Computed values

Q: What does DFT-r2SCAN give for FeTiZn4 (F-43m)?
A: The unscreened plasma energy of the conduction electrons is 3.42 eV, the energy of the lowest-lying plasmon is 14.20 eV, the Q_LSP (−ε′/ε″) at 633 nm is 0.46, the total solar absorptance of an opaque surface is 41 %, the luminous transmittance of a 10 nm thick film is 27 % and the mean imaginary part of the interband dielectric function from 800 to 2500 nm is 38.

Q: What does DFT-r2SCAN give for AuCu8Ni2 (C2/m)?
A: The unscreened plasma energy of the conduction electrons is 5.96 eV, the lowest principal unscreened plasma frequency is 5.85 eV, the Q_LSP (−ε′/ε″) at 633 nm is 0.73, the total solar absorptance of an opaque surface is 29 %, the luminous transmittance of a 10 nm thick film is 28 % and the width of the hyperbolic region is 0.00 eV.

Task: estimate the DFT-r2SCAN result for B3Nb (C2/c).
Answer: unscreened plasma energy of the conduction electrons 4.83 eV, lowest principal unscreened plasma frequency 4.16 eV, Q_LSP (−ε′/ε″) at 633 nm 0.17, total solar absorptance of an opaque surface 38 %, luminous transmittance of a 10 nm thick film 25 % and width of the hyperbolic region 0.00 eV

Q: What does DFT-r2SCAN give for P2Ru3Sc3Si (P-62m)?
A: The unscreened plasma energy of the conduction electrons is 3.91 eV, the lowest principal unscreened plasma frequency is 1.22 eV, the energy of the lowest-lying plasmon is 20.23 eV, the total solar absorptance of an opaque surface is 47 %, the luminous transmittance of a 10 nm thick film is 24 % and the width of the hyperbolic region is 1.12 eV.

Q: What does DFT-r2SCAN give for AuPPd5 (P4/mmm)?
A: The unscreened plasma energy of the conduction electrons is 5.31 eV, the lowest principal unscreened plasma frequency is 4.46 eV, the Q_LSP (−ε′/ε″) at 633 nm is 0.24, the total solar absorptance of an opaque surface is 38 %, the luminous transmittance of a 10 nm thick film is 27 % and the width of the hyperbolic region is 0.00 eV.

Task: estimate the DFT-r2SCAN result for La3Ni8Zn3 (Immm).
Answer: unscreened plasma energy of the conduction electrons 2.83 eV, lowest principal unscreened plasma frequency 2.22 eV, energy of the lowest-lying plasmon 11.99 eV, Q_LSP (−ε′/ε″) at 633 nm 0.04, total solar absorptance of an opaque surface 41 % and luminous transmittance of a 10 nm thick film 22 %

Task: estimate the DFT-r2SCAN result for Ag2In2Zn (C2/c).
Answer: unscreened plasma energy of the conduction electrons 7.13 eV, lowest principal unscreened plasma frequency 6.72 eV, energy of the lowest-lying plasmon 10.25 eV, Q_LSP (−ε′/ε″) at 633 nm 1.4, total solar absorptance of an opaque surface 17 % and luminous transmittance of a 10 nm thick film 17 %

Q: What does DFT-r2SCAN give for RhZn3 (I4/mmm)?
A: The unscreened plasma energy of the conduction electrons is 5.72 eV, the lowest principal unscreened plasma frequency is 5.62 eV, the energy of the lowest-lying plasmon is 15.21 eV, the total solar absorptance of an opaque surface is 42 %, the luminous transmittance of a 10 nm thick film is 36 % and the width of the hyperbolic region is 0.00 eV.